Simulation summary

| formula | symmetry | functional | result |
|---|---|---|---|
| Ca(VO)₂(PO₄)₂·4H₂O | P1 | r2SCAN+U | mean Bader basin volume V_Bader of Ca 12.1 Å³; mean Bader basin volume V_Bader of V 7.4 Å³; mean Bader basin volume V_Bader of H 1.7 Å³; mean Bader basin volume V_Bader of P 2.7 Å³; mean Bader basin volume V_Bader of O 14.8 Å³ |
| intermetallic CoNi₉Ga₂ | P4/mmm | r²SCAN | bulk resistivity times mean free path along the axis where the product is largest 16.8 ×10⁻¹⁶ Ω m²; transport spin polarization 42 % |